Computed values

| crystal | space group | theory | formation energy [eV per atom] |
|---|---|---|---|
| Mg₂CdTe₂Se | Cmc2₁, No. 36 | GGA-PBEsol | -0.77 |
| Ni₄AgAl₅ | P4/mmm, No. 123 | PET-OMat-S (machine-learned potential) | -0.53 |